Crystal  Symmetry  Method  Formation energy [eV/atom]
WMoGa  I4mm  DFT (PBEsol)  0.01